{"formula": "P at the Σ5 (001) twist boundary in face-centred cubic Ir", "case": "one solute atom per 0.74 nm²", "xc": "r²SCAN", "remark": "only its sign was checked against measurements", "Rice-Wang change in the work of separation per solute atom (negative if embrittling) (solute left where the cleavage finds it) [eV]": -2.12, "change in the work of separation per area (solute left where the cleavage finds it) [J/m²]": -0.46}
{"formula": "oxygen at a Σ = 27 (115)[11̄0] symmetrical tilt boundary in an fcc copper bicrystal", "case": "one solute atom per 1.00 nm²", "xc": "PBEsol", "remark": "only its sign in r2SCAN was checked against measurements", "Rice-Wang change in the work of separation per solute atom (negative if embrittling) (solute left where the cleavage finds it) [eV]": -1.35}
{"formula": "Cl substituting for Si at the Σ9 (221)[1-10] symmetric tilt grain boundary in fluorite CoSi2", "case": "one solute atom per 1.27 nm²", "xc": "PBEsol", "remark": "not checked against measurements", "Rice-Wang change in the work of separation per solute atom (negative if embrittling) (solute at its most stable site on either fracture surface) [eV]": -2.39}
{"formula": "Nb at the coincidence boundary between Mo (110) and TiN (001)", "case": "one solute atom per 0.84 nm², matched at 12:10 surface cells, rotated by 26.2°, TiN strained by -1.9% and -4.1%", "xc": "PBEsol", "remark": "the same calculation in r2SCAN missed its lab check; an idealized interface, with no sites tried inside the TiN; the fracture surfaces are metastable", "Rice-Wang change in the work of separation per solute atom (negative if embrittling) (solute on the Mo fracture surface) [eV]": 0.01}